We ran DFT (PBEsol) on a (010)-oriented In2PSb surface (P21/m) (5.5 Å film) (remark: doubtful) and found that its work function is 4.6 eV.

When a (100)-oriented Sc6GeTe5 surface (C2/m) (10.0 Å film) is calculated with SOGGA, the work function is 3.4 eV.

We ran hybrid DFT (HSE06) on a (110)-oriented intermetallic Sr2Ca surface (I4/mmm) (8.7 Å film) and found that its work function is 2.6 eV.

When the (110) surface of Sc5RhAu4 (P4/mmm) (9.4 Å film) is calculated with DFT (PBEsol), the work function is 3.7 eV.

We ran v2-sregTM on the (001) surface of MgInBi (Pnma) (12.8 Å film) and found that its work function is 3.9 eV.

When a (001) film of NiCu (about 12 Å thick, with Ru for the outermost Cu) is calculated with mBEEF (remark: doubtful), the work function is 5.0 eV.

We ran hybrid DFT (HSE06) on a (110)-oriented intermetallic Ir5InGa4 surface (P4/mmm) (8.5 Å film) and found that its work function is 5.0 eV.

We ran DFT (r2SCAN) on a (100)-oriented surface of magnesium iridium germanide MgIrGe (P4/nmm) (8.2 Å film) and found that its work function is 4.3 eV.

When a slab model of the (110) surface of intermetallic Au2Al (about 10 Å thick) is calculated with DFT (LDA), the work function is 4.8 eV.

We ran hybrid DFT (HSE06) on a (11-20)-oriented surface of barium scandium iridium oxide BaScIrO6 (P312) (8.0 Å film) and found that its work function is 6.2 eV.

We ran vdW-DF3-opt1 on a (11-20)-oriented intermetallic Mo3Ru2Ni surface (P-6m2) (8.2 Å film) and found that its work function is 4.4 eV.

When the (100) surface of ZrTiCu (P4/nmm) (7.6 Å film) is calculated with r2SCAN+rVV10, the work function is 3.6 eV.

We ran DFT (PBEsol) on a (10-10)-oriented surface of lanthanum silver aluminum germanide LaAgAl4Ge2 (R-3m) (4.9 Å film) and found that its work function is 4.4 eV.

When a 2D sheet of Ni5SiSe2 (I4/mmm) (2 layers) is calculated with HSEsol, the work function is 4.9 eV.

When a (100)-oriented La3Pd2Si2N3 surface (I4/mmm) (7.7 Å film) is calculated with DFT (PBEsol), the work function is 2.9 eV.

We ran DFT (PBEsol) on a (110)-oriented intermetallic TiCrIrZn surface (F-43m) (6.4 Å film) and found that its work function is 4.6 eV.